DFT results

HSE06 hybrid DFT run on Rb3OI (space group P6_3/mmc, hexagonal) finished: calculated energy band gap = 1.87 eV
r2SCAN+U run on Fe7Si4O16 (space group P-1, triclinic) (remark: the magnetic order is undecided) finished: magnetic moment per atom = 0.07 μB per atom